DFT results

[PET-OMAD-S (machine-learned potential)] Sc₆PtTe₂ in P6̄2m, hexagonal: formation enthalpy = -0.92 eV per atom
[PET-MAD-S 1.6 (machine-learned potential)] Y₄N₂STe₂ in C2/m, monoclinic: formation enthalpy = -2.00 eV per atom
[MACE-MPA-0 (machine-learned potential)] ordered ScAs₀.₅Sb₀.₅ in P4/mmm, tetragonal: formation enthalpy = -1.09 eV per atom
[GAM] Nb₂Co₂In in P4/mbm, tetragonal: formation enthalpy = 0.02 eV per atom
[SevenNet-l3i5 (machine-learned potential)] HfGeO₄ in P4̄m2, tetragonal: formation enthalpy = -2.34 eV per atom
[GGA-PBEsol] La4AsS3 in R-3m: formation enthalpy = -2.07 eV per atom
[GGA-PBEsol] Ti2FeCo2 in Immm: formation enthalpy = -0.23 eV per atom
[r2SCAN meta-GGA] BaSn₅ in P6/mmm, hexagonal: formation enthalpy = -0.28 eV per atom
[r2SCAN meta-GGA] Pb₃HgS₄ in P4/mmm, tetragonal: formation enthalpy = -0.49 eV per atom
[WC] Fe₆GaGe in P4/mmm, tetragonal: formation enthalpy = -0.13 eV per atom
[PET-MAD-S 1.6 (machine-learned potential)] Rb₂PtF₅ in P4/mmm, tetragonal: formation enthalpy = -2.33 eV per atom
[PET-MAD-S 1.6 (machine-learned potential)] LaGaPBi in C2221: formation enthalpy = -0.77 eV per atom
[WC] BaAg2O2 in I41/amd: formation enthalpy = -1.24 eV per atom
[r2SCAN meta-GGA] Sr2NiTeO6 in I4/m (remark: not the ground state): formation enthalpy = -2.19 eV per atom
[HSE06 hybrid DFT] PtNbMoS₆ in P3m1, trigonal (remark: doubtful: it includes the strain energy of another functional's geometry): formation enthalpy = -0.66 eV per atom
[PET-OMAD-S (machine-learned potential)] BaIrRh₂In₄ in R3̄m, rhombohedral: formation enthalpy = -0.30 eV per atom
[GGA-PBEsol] SbInO₃ in Pnma, orthorhombic: formation enthalpy = -1.45 eV per atom
[DFT-LDA] BaYMn₄P₄ in P4/mmm, tetragonal (remark: doubtful): formation enthalpy = -0.96 eV per atom
[SOGGA] La₂NiGa₁₀ in I4/mmm, tetragonal: formation enthalpy = -0.54 eV per atom
[GGA-PBEsol] B5AlP5As in P3m1: formation enthalpy = -0.23 eV per atom
[DFT-LDA] ordered SnS₀.₅Se₁.₅ in Pmm2, orthorhombic (remark: doubtful: it includes the strain energy of another functional's geometry): formation enthalpy = -0.18 eV per atom
[GGA-PBEsol] Rb₂K₂Cd₂SnSi in Amm2, orthorhombic: formation enthalpy = -0.10 eV per atom
[GGA-PBEsol] ScAgHfSe₄ in Imma, orthorhombic: formation enthalpy = -1.19 eV per atom
[HSE06+D3(BJ)] C₃₂H₃₄N₂O₂Se₂ in P1̄, triclinic (remark: doubtful: it includes the strain energy of another functional's geometry): formation enthalpy = -0.11 eV per atom
[GGA-PBEsol] Sb₃Ga₃P₂As₄ in P3m1, trigonal: formation enthalpy = 0.06 eV per atom
[MACE-MPA-0 (machine-learned potential)] Cs₃CuGe₄ in Pmmn, orthorhombic: formation enthalpy = -0.20 eV per atom
[vdW-DF-cx] MnIr₂In₄ in R3̄m, rhombohedral (remark: not the ground state; doubtful: it includes the strain energy of another functional's geometry): formation enthalpy = -0.04 eV per atom
[r2SCAN meta-GGA] AuInSnTe₄ in I4̄, tetragonal: formation enthalpy = -0.26 eV per atom
[mBEEF] Sc₂AuAl in P4/mmm, tetragonal: formation enthalpy = -0.71 eV per atom
[MACE-MPA-0 (machine-learned potential)] CaYPd₅AsP in P4mm, tetragonal: formation enthalpy = -0.80 eV per atom
[r2SCAN meta-GGA] BaPtIrSi₂ in I4̄m2, tetragonal: formation enthalpy = -0.86 eV per atom
[r2SCAN+D3(BJ)] HfTiZr₂S₈ in C2, monoclinic: formation enthalpy = -1.79 eV per atom